Computed values

Task: estimate the GW (G0W0@PBE) result for NbSe₂Br₂ (C2/m, #12).
Answer: calculated band gap 1.3 eV